Computed values

BiAuCa (P6$_{3}$mc, No. 186) was studied in r2SCAN, where its density of electronic states g(E) within roughly 0.2 eV on either side of the Fermi level equals 0.103 states/eV per atom.
Y6InSnC2 (Fm-3m) (on the lattice of Y6SnGeC2) was studied in HSE06, where its density of electronic states g(E) within roughly 0.2 eV on either side of the Fermi level equals 0.254 states/eV per atom.
Within r2SCAN, AlB2-type TaB2 (P6/mmm) (+2.4% biaxial strain in the (10-10) plane) is found to have a density of electronic states g(E) within roughly 0.2 eV on either side of the Fermi level of 0.350 states/eV per atom, a Fermi velocity averaged over the Fermi surface of 8.553 10⁵ m/s, an energy relative to the unstrained structure of 20.78 meV/atom and a mean biaxial stress (tension positive) of 14.55 GPa.
MgYPdRh (F-43m) (on the lattice of MgYPdAg) was studied in HSE06, where its density of electronic states g(E) within roughly 0.2 eV on either side of the Fermi level equals 0.428 states/eV per atom and its Fermi velocity averaged over the Fermi surface equals 5.452 10⁵ m/s.
Within PBEsol, BaAuCd3 (I4mm) is found to have a density of electronic states g(E) within roughly 0.2 eV on either side of the Fermi level of 0.600 states/eV per atom.
Within r2SCAN, AlZnNi$_{3}$Ca (P2/m, No. 10) (-1.5% uniaxial deformation along [100]) is found to have a density of electronic states g(E) within roughly 0.2 eV on either side of the Fermi level of 0.534 states/eV per atom, an energy relative to the unstrained structure of 1.497 meV/atom and a uniaxial stress σ (positive in tension) of -2.174 GPa.
AgPt$_{3}$Mo$_{4}$ (Cmm2, No. 35) was studied in OFR2, where its density of electronic states g(E) within roughly 0.2 eV on either side of the Fermi level equals 0.683 states/eV per atom.
Ga$_{3}$Au$_{2}$Y (P6/mmm, No. 191) (keeping the YRh$_{2}$Ga$_{3}$ lattice) was studied in optB88-vdW, where its density of electronic states g(E) within roughly 0.2 eV on either side of the Fermi level equals 0.283 states/eV per atom.
GaMg$_{3}$N (Pm-3m, No. 221) was studied in HSE06, where its density of electronic states g(E) within roughly 0.2 eV on either side of the Fermi level equals 0.256 states/eV per atom.
Within LDA, In3Se2S2 (C2/m) is found to have a density of electronic states g(E) within roughly 0.2 eV on either side of the Fermi level of 0.196 states/eV per atom.
Ga$_{5}$MoSc$_{2}$ (I4mm, No. 107) was studied in AM05, where its density of electronic states g(E) within roughly 0.2 eV on either side of the Fermi level equals 0.431 states/eV per atom.
Within r2SCAN, Ge3S2Se2Te2 (P3m1) (on the lattice of Sn3S2Se2Te2) is found to have a density of electronic states g(E) within roughly 0.2 eV on either side of the Fermi level of 0.397 states/eV per atom.
SnGe$_{3}$C$_{2}$ (P3m1, No. 156) was studied in LDA, where its density of electronic states g(E) within roughly 0.2 eV on either side of the Fermi level equals 0.125 states/eV per atom.
Within optB88-vdW, Mo$_{6}$Ta (R-3m, No. 166) is found to have a density of electronic states g(E) within roughly 0.2 eV on either side of the Fermi level of 0.530 states/eV per atom.
Hf4AsGaN2 (P-6m2) (on the lattice of Hf4AuGaN2) was studied in HISS+SOC, where its density of electronic states g(E) within roughly 0.2 eV on either side of the Fermi level equals 0.305 states/eV per atom.
Within r2SCAN+rVV10, In$_{3}$Li (I4/mmm, No. 139) is found to have a density of electronic states g(E) within roughly 0.2 eV on either side of the Fermi level of 0.328 states/eV per atom and a Fermi velocity averaged over the Fermi surface of 12.35 10⁵ m/s.
Within PBEsol, Co$_{3}$Ru$_{3}$TiTa (P4mm, No. 99) (remark: doubtful: the average over energy may be far from the value at the Fermi level itself, and can even change the other way) is found to have a density of electronic states g(E) within roughly 0.2 eV on either side of the Fermi level of 1.171 states/eV per atom.
Within v2-sregTM, ScSbSe (P4/nmm, No. 129) is found to have a density of electronic states g(E) within roughly 0.2 eV on either side of the Fermi level of 0.421 states/eV per atom.
AuSbSe2 (R-3m) (on the lattice of AuIrSe2) was studied in TPSS, where its density of electronic states g(E) within roughly 0.2 eV on either side of the Fermi level equals 0.089 states/eV per atom.
Sn3Si2 (Imm2) was studied in LDA, where its density of electronic states g(E) within roughly 0.2 eV on either side of the Fermi level equals 0.073 states/eV per atom.
AuSc$_{2}$Ag (Fm-3m, No. 225) (keeping the MgSc$_{2}$Au lattice) was studied in LDA, where its density of electronic states g(E) within roughly 0.2 eV on either side of the Fermi level equals 0.829 states/eV per atom and its Fermi velocity averaged over the Fermi surface equals 3.924 10⁵ m/s.
Within r2SCAN+rVV10, RuTa$_{3}$ (Fm-3m, No. 225) is found to have a density of electronic states g(E) within roughly 0.2 eV on either side of the Fermi level of 0.589 states/eV per atom and a Fermi velocity averaged over the Fermi surface of 5.222 10⁵ m/s.
Al$_{4}$Ga$_{3}$La (P4/mmm, No. 123) was studied in r2SCAN+D4, where its density of electronic states g(E) within roughly 0.2 eV on either side of the Fermi level equals 0.348 states/eV per atom.
Al$_{2}$GaNiRh$_{2}$Ti$_{3}$ (Amm2, No. 38) was studied in HSE06, where its density of electronic states g(E) within roughly 0.2 eV on either side of the Fermi level equals 0.100 states/eV per atom.